DFT results

| Formula | System | Functional | Remark | Result |
|---|---|---|---|---|
| amorphous form of InGaZnO₄ | O atom (bonded to 1 In, 1 Ga and 1 Zn at 1.81 to 2.10 Å), sample 7, generated by quenching, no defect introduced | LAK on r2SCAN geometries | such values missed their lab check; a learned potential made the glass; the sign means little, as η is near 1 | NQCC C_Q for ¹⁷O -3.07 MHz |
| the aqueous conversion of [LaCl(H2O)7]²⁺ (square antiprismatic, singlet) to [LaCl(H2O)8]²⁺ (tricapped trigonal prismatic, singlet) | balanced by liquid water | LC-ωPBE-D3(BJ)/SMD//B3LYP-D4 with no outer waters | not checked against measurements | standard ΔG at 25 °C 6.6 kJ/mol |
| H-covered Ru(0001) (θ = 1 ML, fcc sites) | N atom (bonded to H, and to 3 Ru of the surface) of intact adsorbed NH, adsorbed at an areal density of 0.99/nm² | r2SCAN ΔSCF on r2SCAN+rVV10 geometries | not checked against measurements; at best metastable, as a reacted form is lower; a bond of the surface opens | nitrogen 1s core-electron binding energy shift (ΔCEBE) from N bonded to 3 H in gaseous NH₃, after addition of the work function of the surface without adsorbate -3.11 eV; N 1s binding-energy shift excluding final-state relaxation, with the pre-adsorption surface work function added (reference: N bonded to 3 H in gas-phase NH₃) 2.38 eV; screening contribution to the N 1s binding energy shift with respect to N bound to 3 H in gaseous NH₃, with the work function of the adsorbate-free surface added -5.49 eV |
| hexagonal La₂O₃ | oxygen vacancy, 4-coordinate O site, mean O–La bond length 2.39 Å, spin-only moments 1 μB (charge -1) and 2 μB (charge -2), charge -1 in a higher-lying local minimum | r2SCAN | one charge is never the lowest (negative U); the spin is unsure | configuration coordinate displacement ΔQ for the -1/-2 transition 2.57 amu^½ Å; maximum atomic displacement between charge states -1 and -2 0.17 Å |